crystal, space group, case, theory, remark, average electron effective mass [m_e]
Ba3ZrTi2O9, P4mm, P = 10 GPa, PBEsol, -, 0.60
YLu2AlN4, R3m, -, PBE, doubtful: the gap is so narrow that the bands may be inverted, 0.22